DFT results

WC gives CaHfN2 (space group R-3m) (remark: doubtful: it includes the strain energy of another functional's geometry) a ΔE_f of -2.00 eV/atom.
GGA-PBEsol predicts that Pb at the Ge position (Pb_Ge) (site 1 of 3) in Sn4Ge3Si3 (space group Cm) (1 out of 9) has a density of states N(E) averaged over approximately E_F ± 0.4 eV of 0.159 states/eV per atom.
HISS predicts that a (100) slab of Au3Ag2In (space group Pmmn) (t_film = 7.2 Å) (remark: doubtful: it includes the strain energy of another functional's geometry) has a surface energy σ of 0.78 J m⁻².
PET-OMat-S (machine-learned potential) predicts that TiP (space group I4_1md) has a V/N of 15.5 Å^3/atom.
PET-OMat-S (machine-learned potential) gives neutral interstitial H (H_i) in VNbCSn (space group P-3m1) (32-site supercell, all Δμ = 0 relative to the elemental phases) a formation enthalpy of 0.79 eV.
GGA-PBEsol gives CaB12Sn (space group Fm-3m) a theoretical largest E_g near the Fermi energy of 0.284 eV and a theoretical energy gap between occupied and unoccupied states of 0.284 eV.
HSE predicts that a neutral C interstitial in YbRhIn5 (space group P4/mmm) (28-atom cell) (remark: doubtful) has a density of states N(E) averaged over approximately E_F ± 0.4 eV of 0.291 states/eV per atom.
HSE predicts that Cr at the Zn position (Cr_Zn) in ZnGeO3 ilmenite (1 out of 8) (remark: doubtful: it includes the strain energy of another functional's geometry) has a substitutional energy of -0.19 eV.